ScGeTe$_{3}$ (space group P-31m); r2SCAN+D3(BJ); calculated energy gap 0.61 eV
Li$_{3}$PTeSe$_{3}$ (space group Cm), -0.75% biaxial strain in the (100) plane; DFT-PBEsol; calculated energy gap 1.36 eV